Calculated properties

Li2 Pu1 Se6 Sn3 in C2/m
functional: r2SCAN+rVV10
magnitude of m_s(Pu) with SOC: 4.24 μ_B